DFT results

SiC [F-43m], in shear on (111) along [11-2], other stresses relaxed; HSE06 on r2SCAN geometries (remark: the same calculation in r2SCAN missed its lab check; another distortion may set in much earlier); ideal shear strength (estimated at r2SCAN's peak strain): 31.3 GPa
SrTiO3–BaZrO3 perovskite superlattice with (001) orientation, 3 and 1 cation planes in turn, stress-free, space group Pc, pseudocubic axes a ≤ b, single domain at 0 K and fixed strain; PBEsol (remark: the same calculation in r2SCAN+rVV10 missed its lab check; the cell is polar, so this may be a frozen ferroelectric's response; omits the quantum motion that keeps real SrTiO3 non-polar); lowest principal static permittivity: 38.5; middle principal static permittivity: 61.1; highest principal static permittivity: 85.5
monoclinic P21/c Hf0.5Zr0.5O2 with 3.12% cation-site Mg doping and 1.56% of O sites vacant for charge compensation, in-plane lattice fixed to the polar phase's (111) plane at +2% biaxial strain, most stable orientation of this phase, one Zr16Hf15MgO63 special quasirandom structure; r2SCAN+rVV10; density: 7.993 g/cm³; effective polar phonon frequency: 339 cm-1
clean m-ZrO2(-111), C atom (bonded to 2 H, C and S) of intact adsorbed EtSH, adsorbate coverage of 0.75 per nm²; r2SCAN+rVV10; shortest bond length C-H: 1.09 Å; longest bond length C-H: 1.10 Å; bond length C-C: 1.52 Å; bond length C-S: 1.82 Å; height above the adsorbate-free surface's top heavy atom: 2.0 Å
a-HfO2 (6.7 OH/nm²), reaction [C4H9O3P]H* + Hf(OtBu)4 → [C4H9O3P]Hf(OtBu)3* + tBuOH (Hf(OtBu)4 = tetrakis(tert-butoxo)hafnium) at a full inhibitor layer of butylphosphonic acid (bound by BuPO3H2 + OH* → PC4H10O3* + H2O; 3.3 per nm²), less one molecule per cell,, in-plane cell area 1.19 nm²; r2SCAN+rVV10 (remark: not checked against measurements; one patch of a glass that a learned potential made); transition-state energy (relative to the separated reactants): -0.48 eV
layered hexagonal (held flat) ZnO with Be on 50% of the cation sites, stress-free, one quasi-random Zn24Be24O48 cell; r2SCAN+rVV10; volume per cation site: 18.94 Å³; c/a ratio: 1.584
bare Si(001)-2×1, band of the antisymmetric deformation of CH3 bonded to Si (2 modes per cell) at the reacting site after the step SiH3CH3(g) → SiH2CH3* + H* (at the two atoms of one dimer (bare Si and bare Ge)), 2.4 nm² per periodic cell; r2SCAN+rVV10 (remark: the product may have lower forms); harmonic wavenumber (intensity-weighted mean): 1438 cm-1; harmonic wavenumber with D in place of H: 1038 cm-1
solid Zr2(NMe2)8, molecular crystal, sp. gr. C2/c, Z(primitive) = 2, assumed isotypic with the Hf analogue; r2SCAN-D4//rev-vdW-DF2 (remark: the same calculation in rev-vdW-DF2 missed its lab check on differences between like compounds; melting and decomposition are ignored; this method overstates metal-organics' vapor pressures, on average over tenfold; a very soft mode may overstate the entropy and pressure); log10 of the vapor pressure in Pa (-25 °C): 0.5; log10 of the vapor pressure in Pa (25 °C): 3.8; log10 of the vapor pressure in Pa (75 °C): 6.1; sublimation temperature at a vapor pressure of 1 Torr: 271 K
oxygen vacancy with incorporated fluorine near the interface between amorphous HfO2 and the amorphous In3GaZn2O8 beneath it, depth in a-In3GaZn2O8 = 6.4 Å, relative to interface 1; HISS (remark: one site in one model; a lower structure may be missing; not checked against measurements); passivation reaction energy (negative if exothermic) exchanging atoms with F2 molecules (Fermi level at mid-gap of amorphous In3GaZn2O8): -2.46 eV; passivation reaction energy (negative if exothermic) from HF, releasing 1/2 H2 (Fermi level at mid-gap of amorphous In3GaZn2O8): 0.58 eV
180° domain wall on the (11-20) plane in wurtzite CuBr, armchair IDB, -3% biaxial strain in the c-plane; r2SCAN (remark: not checked against measurements; the cell's two walls may interact; a lower form on the path isn't counted); wall energy: -59.7 mJ/m²
amorphous indium gallium zinc oxide with an atomic ratio of In:Ga:Zn = 2:1:3, In atom (bonded to 5 O; 3.65 Å from the defect) at an O vacancy holding two H (charge 0; as two H on metals; the missing O was bonded to 1 In, 1 Ga and 2 Zn; nearest metals Ga at 1.9 Å, Zn at 2.1 Å, Zn at 2.1 Å, In at 2.4 Å and Zn at 3.3 Å); LAK on r2SCAN geometries (remark: such values missed their lab check, which had only other elements; a learned potential made the glass; the sign means little, as η is near 1); quadrupole coupling C_Q of ¹¹⁵In: 152 MHz
dissociation step *HCOOH → *HCO + *OH on Br/Mo(110) with 5.3 Br atoms per nm² already on the surface, slab cell with a surface area of 1.12 nm²; r2SCAN+rVV10//rev-vdW-DF2 (remark: the same calculation in rev-vdW-DF2 missed its lab check on clean surfaces' barriers; the layer rearranges into a higher form than its reference, and a lower one may exist); activation barrier from the adsorbed reactant: 0.28 eV; reverse activation barrier from the separately adsorbed products: 1.78 eV; energy of the transition state less that on the clean surface, both relative to the gas: 0.63 eV
non-crystalline silicon oxycarbide containing 9 atom % C but no H (simulation cell Si42C10O64), reaction Si-O + H2O → Si-OH + H-O of one molecule with one Si-O bond, for cleavage of one 1.68 Å bond chosen for its low transition- and final-state energies, with attack on Si bound to 3 O and 1 C, the leaving O bridging 2 Si at 125°; PBE0-D3(BJ) on r2SCAN+rVV10 geometries (remark: the glass is a bond-switching model); calculated gap of the cell at Γ (before the molecule comes): 7.16 eV; calculated gap of the cell at Γ (with the molecule beside it, before it reacts): 7.12 eV; calculated gap of the cell at Γ (at the transition state): 7.31 eV; calculated gap of the cell at Γ (in the product): 7.41 eV
H_i in a-InGaZnO4 (quench rate 270 K/ps); DD-PBE0 + transition-state theory with r2SCAN prefactors (remark: a learned potential made the glass; the activation energy is too high, to judge by measurements); standard deviation over samples of the activation energy of the defect's diffusivity (charge +1, 100 to 400 °C): 0.20 eV
NCO⁻ formation from NbF4(NCO) by gas-phase DEA with loss of neutral NbF4; B2GP-PLYP-D3(BJ)//ωB97X-D3(BJ) (remark: not checked against measurements); thermochemical threshold energy at 0 K: 0.42 eV
bare W(110) versus amorphous SiO2 with 4.1 OH per nm², initial uptake of (cyclopentadienyl)tris(dimethylamido)hafnium after the inhibitor (dimethylamino)trimethylsilane (100 Pa; a full layer wherever it stays), precursor at 10 Pa; transition-state theory on r2SCAN+rVV10 (no better than guessing on published processes) (remark: this method missed its lab check on sticking probabilities; first steps on ideal surfaces, not a film's selectivity; one patch of a glass that a learned potential made; the slab has a lower form; this approach missed its lab check on selectivity; uptake on SiO2 is rough; uptake on W(110) is rough); log10 of the uptake rate on W(110) over that on SiO2 (150 °C): 13.0; log10 of the uptake rate on W(110) over that on SiO2 (250 °C): 10.1
gaseous Rh(CO)3, name: tricarbonylrhodium; binary-encounter-Bethe (BEB) theory on Hartree-Fock orbitals with an ωB97M-V threshold (remark: not checked against measurements; Hartree-Fock's electronic state may differ from DFT's); total electron-impact ionization cross section at 8 eV: 0.0293 Å²; total electron-impact ionization cross section at 10 eV: 0.233 Å²; total electron-impact ionization cross section at 12 eV: 0.721 Å²; total electron-impact ionization cross section at 15 eV: 1.74 Å²; total electron-impact ionization cross section at 20 eV: 3.60 Å²; total electron-impact ionization cross section at 30 eV: 7.50 Å²
amorphous GaF3, reaction Ga(hfac)2* + F* → Ga vacancy + GaF(hfac)2(g) at a top Ga atom (originally bonded to 5 F), 1.39 nm² slab cell; RPBE//r2SCAN+rVV10 (remark: not checked against measurements; crowded by its periodic images; one site of one small amorphous model); desorption energy of the etch product: -0.21 eV
TaCl5/Si2Cl6/H2 thermal ALD of TaSi2 (dosed in that order) on Si-terminated TaSi2(10-12), doses: 10 Pa for 2 s then 100 Pa for 10 s then 100 Pa for 10 s, with 5 s purges; a mean-field microkinetic model on RPBE//rev-vdW-DF2 (worse than guessing on published processes) (remark: this model missed its lab check; some by-products' volatility is assumed; no growth of TaSi2; that may be false, as this functional puts deposition too far uphill; not yet steady); net Si growth per cycle (400 °C): -0.018 atoms/nm²; net Ta growth per cycle (400 °C): 0.0076 atoms/nm²
the gas-phase dissociative electron attachment e⁻ + Sc(SiH3)Cl2 → Sc(SiH3)Cl⁻ + Cl; ωB97M-V//ωB97X-D3(BJ) (remark: not checked against measurements; spin-contaminated); thermochemical threshold energy at 0 K: 3.65 eV
Br + Pb system (two neutral atoms in free space), most stable electronic state found, E = 0 for the dissociated atoms; scalar-relativistic MP2 (remark: not checked against measurements; lacks spin-orbit coupling, which matters here); interaction energy (1.1 Å apart): 163.5 eV; interaction energy (1.2 Å apart): 106.9 eV; interaction energy (1.3 Å apart): 70.73 eV; interaction energy (1.4 Å apart): 46.85 eV; interaction energy (1.5 Å apart): 30.72 eV; interaction energy (1.6 Å apart): 19.66 eV
the gas-phase dissociation GaF3(SMe2) → GaF2(SMe2) + F; B2GP-PLYP-D3(BJ)//ωB97X-D3(BJ) (remark: not checked against measurements); bond dissociation energy at 0 K: 5.55 eV
free-standing Hf0.5Zr0.5O2 slab (parent phase: polar orthorhombic Pca21, orientation: (111), cation layers: 5), pristine surfaces, applied biaxial strain +3%, c-axis polarization, Hf and Zr occupying alternate cation planes; PBEsol on r2SCAN+rVV10 geometries (remark: not checked against measurements; includes the effect of the field from its faces' net charge); excess energy per surface area (mean of both faces, relative to the equally strained crystal): 1.354 J/m²; energy relative to the bulk monoclinic (P21/c) phase without strain: 524.9 meV per cation
amorphous In-Ga-O with In:Ga = 1:1, O atom (neighbours Ga at 1.88 Å (which has 4 O), In at 2.12 Å (6 O), In at 2.25 Å (6 O); 1.91 Å from the defect) at an O vacancy (charge +1; the missing O was bonded to 1 In and 2 Ga; nearest metals Ga at 1.7 Å, Ga at 2.0 Å, In at 2.3 Å, In at 3.5 Å and In at 3.5 Å); HSE06 on r2SCAN geometries (remark: not checked against measurements; a learned potential made the glass; this form is never the stable one in HSE06); isotropic ¹⁷O hyperfine coupling: -64.2 MHz; principal ¹⁷O hyperfine value (smallest in size): -48.5 MHz; principal ¹⁷O hyperfine value (middle in size): -49.3 MHz; principal ¹⁷O hyperfine value (largest in size): -94.7 MHz
Au2TiAl [Fm-3m], r2SCAN structure; HSE06 + Boltzmann transport with a constant mean free path (remark: the same calculation in r2SCAN missed its lab check; the lattice has imaginary phonons at 295 K in one or more functionals); ordinary weak-field Hall coefficient at 295 K (negative if electron-like): -3.96 ×10⁻¹⁰ m³/C
polar orthorhombic (Pca21) HfO2 with Te on 12.5% of the cation sites, stress-free, one quasi-random Hf28Te4O64 cell, uniform polarization reversal with oxygen crossing the cation planes, through Pbcm; PBEsol (remark: the same calculation in r2SCAN+rVV10 missed its lab check; real films switch at far lower fields); intrinsic coercive field from the path's steepest slope (forward): 19.5 MV/cm; intrinsic coercive field from the path's steepest slope (backward): 19.9 MV/cm
amorphous Ga-Zn-O with Ga:Zn = 5:1, O atom (bonded to 3 Ga; 3.91 Å from the defect) at an O vacancy (charge 0; the missing O was bonded to 3 Ga; nearest metals Ga at 1.6 Å, Ga at 1.6 Å, Ga at 2.3 Å, Ga at 3.3 Å and Ga at 3.7 Å); HSE06 on r2SCAN geometries (remark: such values missed their lab check; a learned potential made the glass); quadrupole coupling C_Q of ¹⁷O: 5.56 MHz
amorphous In-Zn-O with In:Zn = 2:1, O atom (bonded to 3 In and 1 Zn at 2.05 to 2.28 Å), undefected host, quenched structure no. 1; HSE06 on r2SCAN geometries (remark: such values missed their lab check; a learned potential made the glass); quadrupole coupling C_Q of ¹⁷O: -3.69 MHz
amorphous indium gallium zinc oxide with an atomic ratio of In:Ga:Zn = 1:1:2, In atom (neighbours O at 2.14, 2.22, 2.27, 2.37 and 2.45 Å; H at 1.81 Å; nearest metal Zn at 3.09 Å; 1.81 Å from the defect) at an O vacancy holding one H (charge -1; as H on metal; the missing O was bonded to 2 In and 2 Zn; nearest metals Zn at 1.6 Å, In at 1.9 Å, Zn at 2.3 Å, In at 2.8 Å and Zn at 3.5 Å); HSE06 on r2SCAN geometries (remark: such values missed their lab check, which had only other elements; a learned potential made the glass; metals trap two of the electrons, and in HSE06 such forms are almost never as stable as charge +1); quadrupole coupling C_Q of ¹¹⁵In: -336 MHz; field-gradient asymmetry η: 0.84
HfSi2 [Cmcm], Cl on Si's site, the 4c Si site whose nearest neighbor is Si at 2.58 Å; PBEsol (remark: not checked against measurements); formation energy relative to that of Cl's most stable site (extreme Hf-rich limit, where a native defect costs no energy): 0.04 eV; formation energy relative to that of Cl's most stable site (extreme Si-rich limit, where a native defect costs no energy): 0.04 eV; formation energy relative to that of Cl's most stable site (chemical potentials midway between their two extremes): 0.04 eV
Σ3 (55-1)/(117)[1-10] asymmetric tilt grain boundary in rock-salt TaC; r2SCAN + Landauer transport (remark: this method missed its lab check on pure metals' clean boundaries; a lower structure may exist; may not be converged); specific resistance: 1.74 fΩ m²; mean electron reflection probability (incident from the (55-1) grain): 66.0 %; mean electron reflection probability (incident from the (117) grain): 62.5 %; Landauer conductance per area: 0.3698 ×10¹⁵ S/m²
zinc-blende BP, W_B; DD-RSH-CAM; emission width at 300 K (electron capture at charge +1): 0.23 eV